First-principles data

## MgSi2 (R-3m), +0.8% uniaxial strain along [0001]
CHGNet 0.3.0 (machine-learned potential) results
E_strained − E_unstrained: 0.271 meV per atom
uniaxial stress (tension positive): 0.458 GPa

## TiS2 (P-3m1, #164), biaxial ε∥ = +3%, (0001) plane
PBE+D3(BJ) results
E_strained − E_unstrained: 15.44 meV per atom
mean in-plane stress σ∥ (positive = tensile): 4.685 GPa

## Au4In3Sn (Pmm2, #25), -3.6% strain along the [001] axis, no transverse cell relaxation
GGA-PBE results
remark: doubtful
E_strained − E_unstrained: 10.37 meV per atom

## MgZnSiO4 (Imma), +1.2% uniaxial strain along [010]
rigid-ion Morse (force field) results
E_strained − E_unstrained: 1.090 meV per atom
uniaxial stress (tension positive): 3.030 GPa

## WSiGe (P3_212, #153), -0.75% [0001] uniaxial strain
GGA-PBEsol results
E_strained − E_unstrained: 0.796 meV per atom
uniaxial stress (tension positive): -2.417 GPa

## vacancy-ordered double perovskite Cs2SnCl6, +0.8% [001] uniaxial strain
r2SCAN+D3(BJ) results
E_strained − E_unstrained: 0.040 meV per atom
uniaxial stress (tension positive): 0.123 GPa

## Ge3Si (P3m1, #156), shear strain of +5.4% between the [1-100] and [0001] directions
GGA-PBE results
E_strained − E_unstrained: 8.268 meV per atom
shearing stress (τ): 2.145 GPa

## MnFeNi2 (Pmmm, #47), biaxial ε∥ = +2%, (001) plane
MEAM (force field) results
E_strained − E_unstrained: 8.433 meV per atom
mean in-plane stress σ∥ (positive = tensile): 5.700 GPa

## Ti2NbRu4Al (R-3m), +1.6% biaxial strain in the (11-20) plane, other dimensions held
PET-OMat-S (machine-learned potential) results
E_strained − E_unstrained: 11.10 meV per atom
mean in-plane stress σ∥ (positive = tensile): 7.222 GPa

## NiAs-type MoN (P63/mmc), -2.4% biaxial strain in the (10-10) plane
PET-OMat-S (machine-learned potential) results
E_strained − E_unstrained: 24.55 meV per atom
mean in-plane stress σ∥ (positive = tensile): -16.53 GPa

## HfNbS4, 2D form, uniaxial Δa/a0 = +1.2%, with a the shortest lattice vector
SevenNet-l3i5 (machine-learned potential) results
E_strained − E_unstrained: 1.035 meV per atom
σ2D (uniaxial, tensile positive): 0.774 N/m

## SnSiO4 (Cmmm, #65), +2% biaxial strain parallel to (001), zero out-of-plane strain
rigid-ion Morse (force field) results
E_strained − E_unstrained: 14.55 meV per atom
mean in-plane stress σ∥ (positive = tensile): 10.98 GPa

## hexagonal La2O3 (P-3m1, #164), biaxial ε∥ = +1%, (0001) plane
GGA-PBE results
E_strained − E_unstrained: 2.106 meV per atom
mean in-plane stress σ∥ (positive = tensile): 2.123 GPa

## Pt2Cu3 (R-3m), -1% biaxial strain in the (11-20) plane
MEAM (force field) results
E_strained − E_unstrained: 2.174 meV per atom
mean in-plane stress σ∥ (positive = tensile): -2.596 GPa

## Ag3Cu3Sn2 (Pmm2, #25), -1.5% biaxial strain parallel to (001), zero out-of-plane strain
MACE-MPA-0 (machine-learned potential) results
E_strained − E_unstrained: 4.557 meV per atom
mean in-plane stress σ∥ (positive = tensile): -2.996 GPa

## trigonal Te (P3_121, #152), shear strain of +4.5% between the [1-100] and [0001] directions
PBE+D3(BJ) results
E_strained − E_unstrained: 10.58 meV per atom
shearing stress (τ): 2.440 GPa

## HfO2 (P4_2/nmc, #137), -0.8% [100] uniaxial strain
GGA-PBEsol results
E_strained − E_unstrained: 0.524 meV per atom
uniaxial stress (tension positive): -1.921 GPa

## Zr2GeSiO8 (I-4, #82), biaxial ε∥ = +1.5%, (110) plane
GGA-PBEsol results
E_strained − E_unstrained: 5.070 meV per atom
mean in-plane stress σ∥ (positive = tensile): 5.280 GPa

## Hg2Zn4Se3Te3 (P3m1, #156), shear strain of +4.5% between the [11-20] and [0001] directions
GGA-PBEsol results
E_strained − E_unstrained: 2.872 meV per atom
shearing stress (τ): 0.755 GPa

## TiMoS4 (P-6m2, #187), biaxial ε∥ = -1.5%, (0001) plane
PBE+D3(BJ) results
E_strained − E_unstrained: 6.774 meV per atom
mean in-plane stress σ∥ (positive = tensile): -3.851 GPa

## LiNbO3-type ZnGeO3 (R3c), +2% biaxial strain in the (0001) plane
PBE+D3 results
E_strained − E_unstrained: 10.20 meV per atom
mean in-plane stress σ∥ (positive = tensile): 7.950 GPa

## W3Ag (P2/m, #10), -3% [010] uniaxial strain
EAM (force field) results
E_strained − E_unstrained: 14.57 meV per atom
uniaxial stress (tension positive): -9.100 GPa

## Ta2Ru2IrCo3 (C2/m, #12), biaxial ε∥ = +1.5%, (001) plane
PET-MAD-S 1.6 (machine-learned potential) results
E_strained − E_unstrained: 9.926 meV per atom
mean in-plane stress σ∥ (positive = tensile): 7.647 GPa

## HfTaFe4 (P63mc), -1.5% biaxial strain in the (0001) plane
GGA-PBE results
remark: doubtful
E_strained − E_unstrained: 5.375 meV per atom

## Pt3S4Se2 (P-3m1, #164), biaxial ε∥ = +3%, (0001) plane
rev-vdW-DF2 results
remark: doubtful: it includes the strain energy of another functional's geometry
E_strained − E_unstrained: 34.68 meV per atom

## rock-salt ScN, -3.6% strain along the [110] axis, no transverse cell relaxation
PET-OMat-S (machine-learned potential) results
E_strained − E_unstrained: 20.28 meV per atom
uniaxial stress (tension positive): -16.21 GPa

## α-quartz GeO2 (P3_221, #154), +1.5% biaxial strain parallel to (11-20), zero out-of-plane strain
GGA-PBE results
E_strained − E_unstrained: 1.558 meV per atom
mean in-plane stress σ∥ (positive = tensile): 1.449 GPa

## 3C-SiC (F-43m), +3% biaxial strain in the (111) plane, other dimensions held
Tersoff (force field) results
E_strained − E_unstrained: 32.22 meV per atom
mean in-plane stress σ∥ (positive = tensile): 16.45 GPa

## 1T-HfSe2 (P-3m1, #164), -1% [11-20] uniaxial strain
r2SCAN+rVV10 results
E_strained − E_unstrained: 1.003 meV per atom
uniaxial stress (tension positive): -1.236 GPa

## Mg4SSeTe2 (P-42m, #111), biaxial ε∥ = -1%, (001) plane
SCAN results
E_strained − E_unstrained: 0.634 meV per atom
mean in-plane stress σ∥ (positive = tensile): -0.492 GPa

## GaAlAsSb (P3m1, #156), +1.6% strain along the [0001] axis, no transverse cell relaxation
GGA-PBE results
E_strained − E_unstrained: 2.381 meV per atom
uniaxial stress (tension positive): 1.833 GPa

## GaAl2N3 (Cm), +2% uniaxial strain along [100]
PET-MAD-S 1.6 (machine-learned potential) results
E_strained − E_unstrained: 4.079 meV per atom
uniaxial stress (tension positive): 5.952 GPa